With LAK on r2SCAN geometries, we obtain for an O atom (bonded to 1 Ga and 2 Zn; to 1 Ga and 3 Zn without the defect; 2.46 Å from the defect) at an O vacancy (charge 0; the missing O was bonded to 1 In and 2 Ga; nearest metals Ga at 1.7 Å, In at 2.0 Å, Ga at 2.1 Å, Ga at 3.0 Å and Zn at 3.3 Å) in amorphous InGaZnO₄ cooled from the melt at 270 K/ps (remark: such values missed their lab check; a learned potential made the glass; the sign means little, as η is near 1) a ¹⁷O QCC (C_Q) of 3.87 MHz.